{"formula": "Sr₆IrN", "sg": "C2/m", "xc": "r²SCAN+rVV10", "electrons per atom (filled shells, Ir 5d)": 9.0, "band centre from the Fermi level (filled shells, Ir 5d) [eV]": -1.68, "electrons per atom (filled shells, N 2p)": 4.9, "band centre from the Fermi level (filled shells, N 2p) [eV]": -1.98}
{"formula": "Li₂BaSrAsP", "sg": "P3m1", "xc": "r2SCAN", "energy of formation [eV/atom]": -1.16}
{"formula": "LiCr₅Te₈", "sg": "F4̄3m", "xc": "HSE06", "calculated band gap [eV]": 0.00}
{"formula": "In₂VCl₅", "sg": "Imm2", "xc": "r²SCAN+U+rVV10", "mean electron mass [m_e]": 15.00}
{"formula": "TlAgHfS₃", "sg": "P2₁/m", "xc": "r2SCAN", "hole mass (along b) [m_e]": 0.49, "hole mass (along [101]) [m_e]": 1.4}
{"formula": "Rb₂LiIrCl₆", "sg": "P3̄m1", "xc": "r²SCAN+rVV10", "distance to the next valence band [eV]": 0.02}
{"formula": "LiEuPSe₄", "sg": "Ama2", "xc": "r²SCAN+rVV10", "elastic constant (C11) [GPa]": 65.3, "elastic constant (C12) [GPa]": 19.7, "elastic constant (C13) [GPa]": 20.8, "elastic constant (C22) [GPa]": 59.3, "elastic constant (C23) [GPa]": 17.4, "elastic constant (C33) [GPa]": 37.4}
{"formula": "Cr₂PaMoO₈", "sg": "C2", "xc": "HSE06", "calculated band gap [eV]": 1.91}